First-principles data

[r²SCAN+rVV10] amorphous HfO2 with 6.7 OH/nm², reaction HexSH → C6H13S* + H* (by S-H scission; HexSH = hexanethiol), supercell area of 1.19 nm² (remark: one patch of a glass that a learned potential made; other bonds change too): d_TS(H–O) of the bond formed in the reaction = 1.28 Å, d_TS(S–Hf) of the bond formed in the reaction = 2.85 Å, d_TS(S–H) of the bond cleaved in the reaction = 1.59 Å, TS imaginary frequency (lower bound) = 631 1/cm
[LAK with a full core hole on r²SCAN geometries] amorphous In-Ga-Zn-O (In:Ga:Zn = 2:1:1), O atom (of those within 4 Å) whose 1s level changes most at an O vacancy (charge +2) (remark: such values missed their lab check; a learned potential made the glass; some sites aren't minima in HSE06; some sites include a lasting rearrangement of the glass): O K-edge absorption centroid shift relative to the same atom without the defect, averaged over 16 sites = -0.05 eV, shift in the centre of gravity of the O K-edge absorption with respect to the same atom in the absence of the defect, minimum across 16 sites = -0.42 eV, ΔE_centroid (O K-edge XAS, same atom with defect minus without, max over 16 sites) = 0.56 eV, site-to-site variation in the centroid shift of the oxygen K-edge absorption spectrum (1σ, 16 sites) = 0.27 eV
[PBEsol on r²SCAN+rVV10 geometries] rutile TiO2/HfO2 (100) superlattice, layers 1 and 3 cation planes thick, unstressed P2 cell, in the ideal rutile frame (remark: this method missed its lab check): optical relative permittivity parallel to a = 5.00, high-frequency dielectric constant along b = 5.04, clamped-ion dielectric constant in the c direction = 5.44
[DFT (r2SCAN)] amorphous In-Ga-Zn-O (In:Ga:Zn = 3:1:1), In atom (bonded to 5 O; to 6 O without the defect; 3.64 Å from the defect) at an O vacancy holding one H (charge -1; as H on metal; the missing O was bonded to 3 In; nearest metals In at 1.8 Å, In at 2.0 Å, In at 2.5 Å, Zn at 2.6 Å and In at 3.6 Å) (remark: not checked against measurements; a learned potential made the glass; metals trap two of the electrons, and in HSE06 such forms are almost never as stable as charge +1; without the cell's charged background, about 0.2 eV higher per unit of positive charge; with the core hole its sign may differ): In 1s binding energy shift in the initial-state approximation, relative to the In mean in the pristine film = 0.21 eV, initial-state In 1s core-level binding energy shift relative to the same atom in the defect-free structure = 0.04 eV
[BEEF-vdW on rev-vdW-DF2 geometries] bare W(110) substrate, ordered monolayer of the thiol C2H6S (R-SH → RS* + ½ H2, R = ethyl), 4.72 molecules per square nanometre, with 1 in the computational cell (remark: this kind of calculation missed its lab check; such changes were mostly too negative): work function change upon coating = -1.97 eV
[optB88-vdW//rev-vdW-DF2] CH3C(CH2)NC(CH2)N adsorbed on Ni/Si-terminated NiSi(111) (remark: the same calculation in rev-vdW-DF2 missed its lab check): formation energy referenced to gas-phase CH4, NH3 and H2 = 4.09 eV
[a collision-limit estimate on PBE0-D3(BJ)] gas-phase reaction Ru(CO)3 → Ru(CO)2 + CO (remark: not checked against measurements; a ground state's spin is unsure): common logarithm of an upper bound on the high-pressure-limit rate constant in s⁻¹ at 200 °C = -1.8, common logarithm of an upper bound on the high-pressure-limit rate constant in s⁻¹ at 300 °C = 1.6, common logarithm of an upper bound on the high-pressure-limit rate constant in s⁻¹ at 400 °C = 3.9
[DFT (r2SCAN)] added Bi atom in a-Al2O3, charge: +1, configurational average over supercells (remark: a learned potential made the glass): Bader atomic charge of Bi at the migration starting point = 0.69 e, M_tot at the migration IS = 0 μB, closest-atom distance from Bi at the starting site for migration = 2.24 Å, initial-state strain energy of the glass matrix for migration = 2.48 eV
[transition-state theory on optB88-vdW//r²SCAN+rVV10] amorphous SiO2 with 4.1 OH/nm², reaction OH* + BuSH → SBu* + H2O (BuSH = butanethiol), lateral cell area 1.45 nm², under 10 Pa of gas (remark: r2SCAN+rVV10 missed its lab check on sticking probabilities; one patch of a glass that a learned potential made; the slab has a lower form): Arrhenius activation energy for reaction from the adsorbed state (250 °C) = 1.54 eV, decadic logarithm of the rate coefficient in s⁻¹ for reaction out of the adsorbed state at 250 °C = -2.9, log10 k_r (reverse reaction, k_r in s⁻¹) at 250 °C = 9.3, log10 of the reaction probability at 250 °C = -10.5
[r²SCAN-D4/SMD//B3LYP-D4 with no outer waters and a literature proton hydration energy] aqueous ligand substitution [Hf(OH)4(H2O)2] + H⁺ + Cl⁻ → [HfCl(OH)3(H2O)2] + H2O (remark: not checked against measurements, and ωB97M-V/SMD's mean absolute error on binding constants is 8.1 log units): log K at 25 °C = 11.1
[r²SCAN+rVV10] clean ruthenium (0001) surface, reaction TaCl5 → TaCl4* + Cl* at a full inhibitor layer of aniline (bound by aniline → C6H6N* + ½ H2; 1.9 per nm²), supercell area of 1.57 nm² (remark: the inhibitors move aside, over an unknown barrier): reacting Ta···Cl separation at the transition state = 3.16 Å, reacting Ta···Ru separation at the transition state = 2.86 Å, reacting Cl···Ru separation at the transition state = 2.48 Å
[DFT (r2SCAN)] β-Si3N4 (P63/m), As on N's site, charge +2, on the N site with 3 Si at 1.73 Å (remark: such values missed their lab check; the frozen core may make Si's shifts 10 to 20% too large): initial-state Si 2p core-level binding-energy shift relative to the perfect crystal, averaged over 3 atoms 2.2 Å from the defect center = 1.04 eV, initial-state Si 2p core-level binding-energy shift relative to the perfect crystal, averaged over 3 atoms 3.1 Å from the defect center = 1.51 eV
[LAK on r²SCAN geometries] amorphous In-Ga-Zn-O (In:Ga:Zn = 1:2:1), O atom (bonded to 2 Ga and 1 Zn at 1.85 to 2.04 Å), undefected host, quenched structure no. 4 (remark: such values missed their lab check; a learned potential made the glass): ¹⁷O quadrupole coupling C_Q (eQV_zz/h) = 4.15 MHz
[ωB97M-V/SMD//B3LYP-D4] the aqueous cleavage of the Al-O bond of [Al(OH)3-OSi(OH)3]⁻ (a cluster model of a silicate of Al) by HF, 3 further explicit waters, etchant at 1 mol/L, a path on which the metal first binds the new group (remark: this method missed its lab check; the metal has fewer neighbors than in many solids, so may react far more easily than its film; the metal may hold too few waters; ωB97M-V's barriers on metals are below measured ones; forms with a further bridge, which can be much lower, were left out): contribution of the gas-phase electronic energy to Δ‡G at T = 25 °C = 74.3 kJ mol⁻¹, continuum solvation correction ΔΔG_solv to the free-energy barrier at 25 °C = -5.1 kJ mol⁻¹, ΔZPVE term in ΔG‡ (25 °C) = -8.8 kJ mol⁻¹, thermal enthalpy correction to ΔG‡ (excluding ZPE) at 25 °C = -6.2 kJ mol⁻¹, entropic component of the activation free energy (−TΔS, 25 °C) = 13.5 kJ mol⁻¹
[harmonic transition-state theory on r²SCAN+rVV10//rev-vdW-DF2] O atom transfer from adsorbed CO2 to the Al-terminated RuAl(100) surface, leaving CO* (remark: the same calculation in rev-vdW-DF2 missed its lab check on barriers): log10 of the forward rate coefficient in s⁻¹ at 200 °C = 1.2, log10 of the forward rate coefficient in s⁻¹ at 300 °C = 3.4, log10 of the forward rate coefficient in s⁻¹ at 400 °C = 4.9, base-10 logarithm of the per-site reverse rate constant in s⁻¹ at 300 °C and unit coverages = 7.3, log10 of the reactive sticking probability at 300 °C = 0.0
[DFT (r2SCAN)] tantalum (Im-3m, no. 229), migration of the silver interstitial (remark: not checked against measurements): formation energy of the highest transition state for Ag migration, referenced to bulk Ag = 5.35 eV